Simulation summary

PBE+D3(BJ) run on AuGaS2 in P4/nmm finished: calculated band gap = 0.00 eV
GGA-PBE run on Fe3Ni4 in #12, -2% (100) biaxial strain finished: calculated band gap = 0.00 eV
PET-OMat-S (machine-learned potential) run on MnFe3Pd4 in I4/mmm finished: volume = 14.1 Å³ per atom
GGA-PBEsol run on Ti3Ta2Nb3C4 in #156, +1.2% (0001) biaxial strain finished: density of states within about 0.4 eV of the Fermi level = 0.722 states/eV per atom, energy relative to the unstrained cell = 5.825 meV/atom, mean in-plane stress, positive in tension = 5.655 GPa